formula & symmetry & case & functional & remark & result & lab value \\
\hline
(112)-oriented intermetallic ScZrAu$_4$ surface & #123 & - & r²SCAN & - & E$_{vac}$ − E$_F$ 3.70 eV & - \\
strontium gallium nitride (Sr$_6$GaN$_5$) & #193 & - & r²SCAN & - & high-frequency dielectric constant ε$_∞$ (r2SCAN) 5.35 & - \\
titanium telluride (Ti$_5$Te$_8$) & #12 & (11$\bar{1}$) surface plane & r²SCAN & - & surface formation energy 0.28 J m⁻² & - \\
Si$_2$S & #63 & - & HSE06+D3 & - & calculated energy band gap 0.59 eV & - \\
TiW7 & Im-3m & (211) surface & r²SCAN & - & surface formation energy 3.65 J m⁻² & - \\
intermetallic PrMg$_8$Zn$_4$ & #139 & - & r²SCAN & - & compression modulus 52 GPa & - \\
4H-strontium manganite & - & - & r2SCAN+U & - & largest atom-resolved magnetic moment 2.51 μ_B; J$_s$ 0.00 T; energy of the lowest non-ferromagnetic order relative to the ferromagnetic state -71 meV per magnetic atom & SrMnO3 (cubic, Pm-3m): ordered moment 2.6 μB (for Mn, 77 K) \\
Pb$_3$GeO$_5$ & #4 & - & HSE & - & E$_{form}$ -1.31 eV/atom & - \\
Pb5Zr2Ti3O15 & Pmm2 & interstitial Ni & r2SCAN, against HSE06's band edges & - & donor CTL below the CB minimum 0.73 eV; depth of the defect's deepest level from the nearer band edge 1.36 eV & - \\
(110)-oriented intermetallic Y$_{12}$Ag$_5$In surface & #71 & - & r²SCAN & - & surface formation energy 1.12 J m⁻² & - \\
mercury aluminum iodide (HgAlI$_4$) & #2 & - & r2SCAN+rVV10 & - & net magnetic moment μ 0.00 μ_B/atom & - \\
erbium zirconium oxide (Er$_4$Zr$_3$O$_{12}$) & #2 & O$_{i}$ center & the study of a defect in HSE06 (with r2SCAN's lattice and size correction) & 4f levels left out & donor level below the CBM (HSE06) 5.08 eV; HSE06 acceptor ionisation energy of the defect, measured from the top of the valence band 1.94 eV; deepest defect level from the nearest band edge (HSE06) 1.94 eV & - \\